{"compound": "titanium sesquisulfide (Ti2S3)", "space_group": "#60", "system": "without spin polarization", "method": "r2SCAN+rVV10", "volume [Å³ per atom]": 17.6}
{"compound": "Ta3Ni4Sn4", "space_group": "I-42m", "method": "r2SCAN meta-GGA", "volume [Å³ per atom]": 18.9}
{"compound": "AlHf2O3", "space_group": "#59", "method": "r2SCAN meta-GGA", "volume [Å³ per atom]": 13.4}
{"compound": "Sn2TeO6", "space_group": "#15", "system": "without spin polarization", "method": "r2SCAN+rVV10", "volume [Å³ per atom]": 12.2}
{"compound": "Cu2Al2O5", "space_group": "#10", "method": "r2SCAN meta-GGA", "volume [Å³ per atom]": 9.9}
{"compound": "BaCrNb4O8", "space_group": "#83", "method": "r2SCAN meta-GGA", "volume [Å³ per atom]": 12.5}
{"compound": "La2Ni2Se5", "space_group": "#5", "method": "r2SCAN+rVV10", "volume [Å³ per atom]": 22.0}
{"compound": "ScVO3", "space_group": "#148", "method": "r2SCAN meta-GGA", "volume [Å³ per atom]": 10.9}
{"compound": "Ca4SnBi4", "space_group": "Fd-3m", "method": "r2SCAN meta-GGA", "volume [Å³ per atom]": 35.2}
{"compound": "cubic antiperovskite manganese copper nitride", "method": "r2SCAN meta-GGA", "volume [Å³ per atom]": 12.2}
{"compound": "wolframite-type ScNbO4", "space_group": "P2/c", "method": "r2SCAN meta-GGA", "volume [Å³ per atom]": 11.6}
{"compound": "Ti3NbP5", "space_group": "#12", "method": "r2SCAN+rVV10", "volume [Å³ per atom]": 16.8}
{"compound": "NiCoScF7", "space_group": "C2/m", "method": "r2SCAN+U", "volume [Å³ per atom]": 13.2}
{"compound": "AuCr2SbO4", "space_group": "P3", "method": "r2SCAN+U+rVV10", "volume [Å³ per atom]": 13.6}
{"compound": "Cu3As2", "space_group": "#166", "method": "r2SCAN+rVV10", "volume [Å³ per atom]": 16.0}
{"compound": "Hf4CrFeAl6", "space_group": "#164", "method": "r2SCAN meta-GGA", "volume [Å³ per atom]": 16.8}
{"compound": "V2CuSn", "space_group": "P-1", "method": "r2SCAN meta-GGA", "volume [Å³ per atom]": 15.4}
{"compound": "Cu2MoO5", "space_group": "#88", "method": "r2SCANh", "volume [Å³ per atom]": 11.7}
{"compound": "La2Mg3N4", "space_group": "#164", "method": "r2SCAN meta-GGA", "volume [Å³ per atom]": 15.5}
{"compound": "CuAuO(SeO3)", "space_group": "#2", "method": "r2SCAN+rVV10", "volume [Å³ per atom]": 14.4}
{"compound": "BaCa2MnPHF4", "space_group": "#160", "method": "r2SCAN meta-GGA", "volume [Å³ per atom]": 16.6}
{"compound": "BiFe3O6", "space_group": "#19", "method": "r2SCAN+U+rVV10", "volume [Å³ per atom]": 11.7}
{"compound": "Ti3PtP2", "space_group": "#51", "method": "r2SCAN+rVV10", "volume [Å³ per atom]": 15.6}
{"compound": "dicalcium silicide (Ca2Si)", "space_group": "#225", "method": "r2SCAN meta-GGA", "volume [Å³ per atom]": 30.6}